Computed values

time-dependent LDA run on CaV4S8 (space group F-43m, No. 216) finished: main peak of electron energy loss by TDDFT = 20.9 eV
r2SCAN run on Cu5ZnP (space group P4/mmm, No. 123) finished: phonon-limited resistivity at 300 K = 10.2 μΩ cm
r2SCAN+rVV10 run on TlSnSe3 (space group P-1, No. 2) finished: shear modulus = 9 GPa, Young's modulus = 24 GPa
r2SCAN, from the Fermi surface run on Ba4SI3 (space group R-3m, No. 166) finished: mean plasma frequency = 3.06 eV
r2SCAN+rVV10 run on DyICl2 (space group Cmcm, No. 63) (remark: 4f moments left out) finished: net magnetic moment = 0.00 μB/atom
strained cells' levels (r2SCAN, without spin-orbit coupling) run on Mg2GaPN4 (space group Pmn21, No. 31) finished: electrons' deformation potential = 5.3 eV
r2SCAN+rVV10 run on Pd2GaTe (space group P21/c) finished: density = 9.10 g/cm³, energy above competing phases = 41 meV/atom, cohesive energy = 4.11 eV/atom, states at Fermi level = 0.32 per eV per atom
r2SCAN+rVV10 run on Ag2Al2Te3Se (space group C2, No. 5) finished: bulk modulus = 52 GPa
r2SCAN run on C49 HfSi2 (space group Cmcm), (021) surface finished: work function = 4.82 eV; vs observed: HfSi2 (Cmcm): work function 4.51 eV (298 K)
r2SCAN run on ilmenite-type silver metaantimonate finished: net magnetic moment = 0.00 μB/atom
r2SCAN+rVV10 run on HfH2S (space group R3m, No. 160) finished: density = 8.13 g/cm³, energy above competing phases = -118 meV/atom, cohesive energy = 4.64 eV/atom
HSE06 run on BaIn4Te7 (space group Pc, No. 7) finished: calculated least direct gap = 1.82 eV
r2SCAN+rVV10 run on ZnHPO4·H2O (space group P-1, No. 2) finished: formation energy = -1.72 eV/atom
r2SCAN, from the optical spectrum run on L12 TiRh3 finished: plasma energy of the free electrons = 6.18 eV
r2SCAN+U run on Mn2OF3 (space group Imma) finished: bulk modulus = 127 GPa
r2SCAN run on Ta3SnC (space group Cmcm, No. 63) finished: density = 13.93 g/cm³, energy above competing phases = 128 meV/atom, cohesive energy = 7.26 eV/atom, states at Fermi level = 0.51 per eV per atom
HSE06 run on ytterbium(II) telluride (space group Fm-3m, No. 225) finished: calculated least direct gap = 1.51 eV
r2SCAN run on Sr4PdCu3 (space group Pmm2, No. 25) finished: calculated band gap = 0.00 eV
r2SCAN run on CaIrIn4 (space group Pmma), (011) surface finished: surface energy = 0.86 J/m2
a fit to the RPA's screening (on r2SCAN's bands) run on Ag2GeS3 (space group Cmc21) finished: inverse range of the screening = 1.25 Å⁻¹
r2SCAN+U run on CoCrO4 (space group Cmcm) finished: largest atomic moment = 2.58 μB, magnetisation = 0.00 T, lead of parallel spins over the best other order = -6 meV per magnetic atom
HSE06 run on MgHg4Te5 (space group I-4m2, No. 119) (remark: k-mesh untested) finished: lattice thermal conductivity along a at 300 K by the Boltzmann equation in HSE06 = 1.10 W/(m K), lattice thermal conductivity along b at 300 K by the Boltzmann equation in HSE06 = 1.10 W/(m K), lattice thermal conductivity along c at 300 K by the Boltzmann equation in HSE06 = 0.89 W/(m K), mean lattice thermal conductivity with one isotope of each element at 300 K by the Boltzmann equation in HSE06 = 1.04 W/(m K), lattice thermal conductivity in its best direction at 300 K by the Boltzmann equation in HSE06 = 1.10 W/(m K)
r2SCAN run on MgB2C2 (space group Pnnm, No. 58) finished: lattice thermal conductivity in its best direction at 300 K by the Boltzmann equation in r2SCAN = 82.01 W/(m K)
r2SCAN+rVV10 run on CdGaAsS (space group Pmn21) finished: shear modulus = 29 GPa, Young's modulus = 75 GPa